Simulation summary

## CuInF<sub>5</sub> (space group C2/c, #15)
DFT (r2SCAN) results
bulk over shear modulus: 2.50
longitudinal sound speed: 5.03 km/s
transverse sound speed: 2.57 km/s
mean sound speed: 2.88 km/s
Debye temperature: 361 K
minimum lattice thermal conductivity: 1.0 W/(m K)